monoclinic MoTe2O7 (P2_1/c) / r2SCAN / frequency of the highest phonon mode: 988 cm-1 / zone-center wavenumber ν_LO of the highest longitudinal mode: 949 cm-1 / arithmetic mean of the phonon frequencies: 368 cm-1 / Debye characteristic temperature from the first moment of the phonon spectrum: 706 K / largest phonon band gap: 47 cm-1 / zero-point energy: 68.4 meV per atom
rock-salt LuS (Fm-3m) / r2SCAN / average phonon frequency of the Lu atoms: 88 cm-1 / average phonon frequency of the S atoms: 282 cm-1
cubic Hg2Ni2OF6 (Fd-3m) / r2SCAN+U / average phonon frequency of the Hg atoms: 88 cm-1 / average phonon frequency of the Ni atoms: 248 cm-1 / average phonon frequency of the O atoms: 361 cm-1 / average phonon frequency of the F atoms: 293 cm-1
orthorhombic Ag2FeGeSe4 (Pmn2_1) / r2SCAN (remark: without LO-TO splitting) / highest phonon wavenumber at q = 0 (without LO–TO splitting): 266 cm-1
scheelite-type LiScF4 / r2SCAN / average phonon frequency of the Li atoms: 419 cm-1 / average phonon frequency of the Sc atoms: 287 cm-1 / average phonon frequency of the F atoms: 307 cm-1
spinel Y2CdSe4 (Fd-3m) / r2SCAN+rVV10 and r2SCAN / electron Fröhlich coupling constant: 0.861 / polaron binding energy for electrons: 23 meV / polaron mass for electrons: 0.24 m0 / Fröhlich electron-phonon coupling parameter for holes: 1.68 / hole polaron binding energy: 45 meV / polaron mass for holes: 1.3 m0
tetragonal DyPS4 (I4_1/acd), T = 600 K / r2SCAN / phonon thermal conductivity along the a axis: 0.84 W m⁻¹ K⁻¹ / lattice thermal conductivity along the b axis: 0.84 W m⁻¹ K⁻¹ / κ_ph ∥ c: 0.92 W m⁻¹ K⁻¹
cubic Zn2TiO4 (Fd-3m), T = 600 K / r2SCAN / κ_L: 4.6 W m⁻¹ K⁻¹ / phonon thermal conductivity of the isotopically pure crystal: 4.6 W m⁻¹ K⁻¹ / lattice thermal conductivity κ_L for 100 nm grains: 3.4 W m⁻¹ K⁻¹ / thermal diffusivity of the lattice: 1.3 mm²/s / volumetric heat capacity at constant volume: 3.61 MJ/(m³ K) / mode-heat-capacity-weighted average anharmonic linewidth as a percentage of frequency: 7.5
monoclinic CaSeO4·2H2O (C2/c), n-type carriers / HSE06+SOC / Seebeck coefficient α for a doping density of 1e+18/cm³ at 300 K: -427 uV/K / Seebeck coefficient α for a doping density of 1e+19/cm³ at 300 K: -234 uV/K / Seebeck coefficient α for a doping density of 1e+20/cm³ at 300 K: -81 uV/K
TmCuB5O10 (Ibam), at 300 K / r2SCAN / κ_L: 5.4 W m⁻¹ K⁻¹ / phonon thermal conductivity of the isotopically pure crystal: 5.5 W m⁻¹ K⁻¹ / lattice thermal conductivity κ_L for 100 nm grains: 4.3 W m⁻¹ K⁻¹ / thermal diffusivity of the lattice: 2.2 mm²/s / volumetric heat capacity at constant volume: 2.43 MJ/(m³ K) / mode-heat-capacity-weighted average anharmonic linewidth as a percentage of frequency: 1.8
SrCa2O3 (P-3m1), holes / r2SCAN+SOC / Seebeck coefficient α for a doping density of 1e+18/cm³ at 900 K: 832 uV/K / Seebeck coefficient α for a doping density of 1e+19/cm³ at 900 K: 634 uV/K / Seebeck coefficient α for a doping density of 1e+20/cm³ at 900 K: 436 uV/K / Seebeck coefficient α for a doping density of 1e+21/cm³ at 900 K: 247 uV/K
orthorhombic CaZn2WN4 (Pmn2_1), T = 300 K / r2SCAN / phonon frequency at which cumulative κ_lat reaches 50% of the total: 54 cm-1 / phonon frequency at which cumulative κ_lat reaches 90% of the total: 124 cm-1